Computed values

## VMn2 in I4/mmm
DFT (PBEsol) results
remark: without LO-TO splitting
top zone-centre optical mode: 344 cm^-1

## ordered Zn0.5Hg0.5O in C2/c, monoclinic, -3% biaxial strain in the (001) plane
DFT (PBEsol) results
remark: without LO-TO splitting
top zone-centre optical mode: 617 cm^-1

## Sr3Bi2Se6 in R-3m, -1.5% uniaxial strain along [1-100]
MACE-MPA-0+D3(BJ) (machine-learned potential) results
cell volume per atom: 29 Å³ per atom

## Nb3S10V in Pm, monoclinic
HSE06+D3(BJ) results
calculated band-gap energy: 0.9 eV